First-principles data

With HSE06 ΔSCF on r²SCAN+rVV10 geometries, we obtain for a surface Zn atom (bonded to 3 O, and to F of the adsorbate; 1.6 Å below the adsorbate-free surface's top heavy atom) beside intact adsorbed WF6 on clean amorphous InGaZnO4 (coverage 0.86 per nm²) (remark: its lab check passed, but had no case like this; one small patch, and a learned potential made the glass; partly dissociated, with a bond stretched by over 18%; a bond of the surface opens) a Zn 2p3/2 relative binding energy (substrate line set to zero) of 0.50 eV.